DFT results

When a Ga dopant on an Al site in ordered YSc0.5Al0.5N2 [I-4] (sublattice concentration 1/4) is calculated with PBEsol0, the calculated max. energy gap near EF is 4.000 eV and the calculated energy separation between the highest filled and lowest empty states is 4.000 eV.